Calculated properties

crystal & space group & case & method & result \\
\hline
cubic ZnLu$_2$S$_4$ & Fd$\bar{3}$m & - & PET-OMAD-S (machine-learned potential) & softest optical mode frequency at q = 0 (negative if unstable) 49.15 cm-1 \\
MoSi2-type Au$_2$Al & - & - & PBE+D3(BJ) & softest optical mode frequency at q = 0 (negative if unstable) 91.65 cm-1 \\
FeSi-type RuGe & - & (001)-plane biaxial strain: +1.5% & MACE-MPA-0+D3(BJ) (machine-learned potential) & softest optical mode frequency at q = 0 (negative if unstable) 119.2 cm-1 \\
tetragonal diindium pentatelluride & I4/m & - & r²SCAN+D4 & softest optical mode frequency at q = 0 (negative if unstable) 45.68 cm-1; mean electronic dielectric constant ε$_∞$ 12.04; n$_{avg}$ (long-wavelength limit, mean over directions) 3.469 \\